* SnPb3MgTe5 (R3m): r2SCAN hole mass (harmonic mean over directions) 0.130 m_e
* TaMo2TiS8 (P-6m2), -0.8% uniaxial deformation along [1-100]: GFN1-xTB (tight binding) (remark: doubtful: it relaxed to a cell whose proportions differ from the given one's by over 8%) density of states within about 0.4 eV of the Fermi level 0.454 states/eV per atom, energy relative to the unstrained cell 0.420 meV/atom, uniaxial stress, positive in tension -1.028 GPa
* H6SeSBr2 (R3m), +0.5% biaxial strain parallel to (0001): sX-LDA calculated smallest direct gap 5.109 eV
* MoTi4Si3 (Cmmm): rMS-RPBEl (remark: doubtful: it includes the strain energy of another functional's geometry) energy of formation -0.52 eV per atom
* trirutile VTa2O6, +1% biaxial strain parallel to (001): HSE06 (remark: not the ground state) calculated band gap 1.07 eV
* In2Te (Fmm2), [100], [010] shear strain component = +5.4%: LDA density of states within about 0.2 eV of the Fermi level 0.370 states/eV per atom, mean Fermi velocity 7.760 10⁵ m/s, energy relative to the unstrained cell 7.787 meV/atom, shear stress 1.520 GPa
* V5B6 (Cmmm): PET-OMat-S (machine-learned potential) volume 8.8 Å³ per atom
* PbCdRb2 (Cmcm): r2SCAN shear modulus (Hill average) 6.46 GPa, Young's modulus (Hill average) 16.58 GPa, Poisson's ratio (Hill average) 0.283, longitudinal speed of sound in a polycrystal 2.122 km/s, transverse speed of sound in a polycrystal 1.168 km/s